{"compound": "Ba2CuTeO6", "space_group": "P-1", "method": "r2SCAN", "average on-site IFC (Ba) [N/m]": 95, "average on-site IFC (Cu) [N/m]": 178, "average on-site IFC (Te) [N/m]": 701, "average on-site IFC (O) [N/m]": 178}